Computed values

When hexagonal InGaO<sub>3</sub>(0001) with a hexagonal Co(0001) overlayer is calculated with r²SCAN+rVV10 with HSE06 band edges (remark: this method failed a lab check: a barrier's change between two metals on one substrate), the barrier height Φ<sub>Bn</sub> is 1.08 eV and the barrier height Φ<sub>Bp</sub> is 2.22 eV.
We ran r²SCAN on hexagonal PtMgHo in P-62m and found that its ΔH<sub>f</sub> is -1.04 eV/atom.
We ran r²SCAN+rVV10 on Pnnm RuSb2(010) on P21212 As2SO6(001) and found that its work of separation is 0.225 J/m2, its closest atomic contact across the interface is 3.16 Å and its dipole potential step across the interface is -0.0674 eV.
When Fm-3m TiN(100) on Fm-3m KCl(100) is calculated with r²SCAN+rVV10 with HSE06 band edges (remark: this method failed a lab check: a barrier's change between two metals on one substrate), the barrier height Φ<sub>Bn</sub> is 1.66 eV and the barrier height Φ<sub>Bp</sub> is 4.94 eV.
We ran r²SCAN+rVV10 on Pnma Ca2SiO4(100) on Pnna GeAsSe(001) and found that its work of separation is 0.342 J/m2, its closest atomic contact across the interface is 2.97 Å and its dipole potential step across the interface is -0.604 eV.
We ran r²SCAN on triclinic Zr<sub>2</sub>Hf<sub>4</sub>O<sub>11</sub> in P-1 and found that its volume is 12.3 Å³/atom.
We ran r²SCAN on SiN2 in Pa-3 and found that its strain ε of the best symmetry-retaining coincidence lattice with GaN(0001) is 1.4 %, its minimum matching area on GaN(0001) within 2% lattice mismatch is 35 Å², its misfit strain for the best simple symmetry-preserving match to GaN(0001) is 1.4 % and its misfit strain for the best simple lattice match to GaN(0001) is 1.4 %.
When hexagonal GaN(0001)A with a cubic ThN(111) overlayer is calculated with r²SCAN+rVV10 with HSE06 band edges (remark: this method failed a lab check: a barrier's change between two metals on one substrate), the barrier height Φ<sub>Bn</sub> is 1.68 eV and the barrier height Φ<sub>Bp</sub> is 1.52 eV.
When a monoclinic HfO<sub>2</sub>(10-1)/orthorhombic AlInN<sub>2</sub>(010) [wurtzite (10-10)] junction, lattice match 2 is calculated with r²SCAN+rVV10 with HSE06 band edges, the valence band offset ΔE<sub>v</sub> (positive if lower in the substrate) is -1.33 eV and the conduction band offset ΔE<sub>c</sub> (positive if lower in the substrate) is 1.82 eV.
We ran r²SCAN+rVV10 with HSE06 band edges on F-43m ZnS(100) on Pnma YScO3(100), fit 2 and found that its valence band offset ΔE<sub>v</sub> (positive if lower in the substrate) is 1.80 eV and its conduction band offset ΔE<sub>c</sub> (positive if lower in the substrate) is -1.09 eV.
When Fm-3m ThO2(111) on R-3c Al2O3(0001) is calculated with r²SCAN+rVV10 with HSE06 band edges, the valence band offset ΔE<sub>v</sub> (positive if lower in the substrate) is 0.296 eV and the conduction band offset ΔE<sub>c</sub> (positive if lower in the substrate) is -1.87 eV.
We ran r²SCAN+rVV10 on fcc Cu(110)/t-HfO<sub>2</sub>(100), lattice match 2 (remark: this method failed a lab check: work of separation) and found that its work of separation is 1.87 J/m2.
We ran r²SCAN+rVV10 with HSE06 band edges on a cubic SrCl<sub>2</sub>(111)/rhombohedral GeSb<sub>2</sub>Te<sub>4</sub>(0001) junction and found that its valence band offset ΔE<sub>v</sub> (positive if lower in the substrate) is -3.33 eV and its conduction band offset ΔE<sub>c</sub> (positive if lower in the substrate) is 3.09 eV.
When the GaP0.5As0.5/ZnSe0.625S0.375 heterojunction on GaP0.5As0.5(110) is calculated with HSE06 + spin-orbit coupling (remark: this method failed a lab check: barrier for electrons), the conduction band offset ΔE<sub>c</sub> (positive if lower in the first layer) is -0.327 eV.
When the Ga<sub>0.6875</sub>In<sub>0.3125</sub>Sb/In<sub>0.4375</sub>Al<sub>0.5</sub>Ga<sub>0.0625</sub>Sb heterojunction on In<sub>0.125</sub>Al<sub>0.875</sub>Sb(001) is calculated with HSE06 + spin-orbit coupling, the conduction band offset ΔE<sub>c</sub> (positive if lower in the first layer) is 0.560 eV, the valence band offset ΔE<sub>v</sub> (positive if lower in the second layer) is 0.191 eV, the calculated E<sub>g</sub>(first layer) is 0.299 eV and the calculated E<sub>g</sub>(second layer) is 1.05 eV.
We ran r²SCAN on orthorhombic V<sub>11</sub>TiB<sub>8</sub>C<sub>4</sub> in Cmmm and found that its modulus of rigidity is 177 GPa and its Young's modulus (Y) is 439 GPa.